Calculated properties

AgAu$_2$BaZn (I$\bar{4}$m2, #119)
functional: r²SCAN
states at the Fermi level per eV per atom of its element (Ba 5d): 0.72
states at the Fermi level per eV per atom of its element (Ag 4d): 0.036
states at the Fermi level per eV per atom of its element (Au 5d): 0.066
states at the Fermi level per eV per atom of its element (Zn 3d): 0.005

AsNiP (Pmn2$_1$, #31)
functional: r²SCAN
states at the Fermi level per eV per atom of its element (Ni 3d): 0.36
states at the Fermi level per eV per atom of its element (As 4s): 0.052
states at the Fermi level per eV per atom of its element (As 4p): 0.21
states at the Fermi level per eV per atom of its element (P 3p): 0.23

Rh$_6$Ti$_5$Zn (Immm, #71)
functional: r²SCAN
states at the Fermi level per eV per atom of its element (Ti 3d): 1.17
states at the Fermi level per eV per atom of its element (Rh 4d): 0.43
states at the Fermi level per eV per atom of its element (Zn 3d): 0.008

Ce$_2$N$_6$ReTi (P2$_1$/c, #14)
functional: r²SCAN
states at the Fermi level per eV per atom of its element (Ce 5d): 0.065
states at the Fermi level per eV per atom of its element (Ce 4f): 0.84
states at the Fermi level per eV per atom of its element (Ti 3d): 0.33
states at the Fermi level per eV per atom of its element (Re 5d): 0.83
states at the Fermi level per eV per atom of its element (N 2p): 0.10